Simulation summary

According to HSE, Ni2 Se3 (No. 148) (remark: doubtful: it includes the strain energy of another functional's geometry) has a formation enthalpy of -0.29 eV per atom. At the r2SCAN+rVV10 level, SiSe (silicon monoselenide) (No. 186) shows a formation enthalpy of 0.32 eV per atom. At the r2SCAN+D3(BJ)-ATM level, Ga2 In2 N1 Sb3 (No. 166) shows a formation enthalpy of 0.20 eV per atom. At the r²SCAN level, In1 Mo1 Se3 W2 (No. 11) shows a formation enthalpy of -0.37 eV per atom. At the r²SCAN level, Sr2PbH8 (C2/m) shows a formation enthalpy of -0.04 eV per atom. At the LAK level, Al6 Co1 Cu3 (No. 156) shows a formation enthalpy of -0.24 eV per atom. According to GAM, PtCu5Co4 (P3m1) (remark: doubtful: it includes the strain energy of another functional's geometry) has a formation enthalpy of 0.12 eV per atom. At the PET-OMat-S (machine-learned potential) level, Se1 Te1 Zn2 (No. 8) shows a formation enthalpy of -0.56 eV per atom.